Calculated properties

With ωB97M-V/SMD//B3LYP-D4 with no outer waters, we obtain for Ca(C6H5O7)(OH)(H2O)3²⁻ (aq) (distorted capped trigonal prismatic, singlet, ligand bound by 1 alcohol OH and 2 carboxyl O, protonated at coordinated alcohol O; ligand, in any protonation state: citrate) a minimum Wiberg bond order between Ca and a carboxyl O of the ligand of 0.07, a maximum Ca–O(carboxyl) Wiberg bond index (WBI) of 0.08, a Wiberg bond order from Ca to the ligand's alcohol OH of 0.06, a lowest Ca–O(H2O) WBI of 0.04, a maximum calcium–water bond order (Wiberg) of 0.06 and a Wiberg index for the calcium–hydroxide bond of 0.05.